hexagonal La2O3 (P-3m1), F on O's site next to a vacancy of O, charge -2, spin 3/2, on the O site with 6 La at a mean 2.73 Å and the O site with 4 La at a mean 2.39 Å, about Cs symmetry, nucleus: La with 5 O at 2.35 to 3.02 Å and 1 F at 2.91 Å, with the most spin, mean of 2 alike | DD-PBE0 on HSE06 geometries (remark: hardly checked against measurements for such a metal; the ground state is unsure; the orbital term is left out, and may be large; the isotropic part lacks core polarization) | A$_{iso}$(¹³⁹La) 44.4 MHz | anisotropic HF constant b of ¹³⁹La (defined by A∥ = a + 2b) 2.77 MHz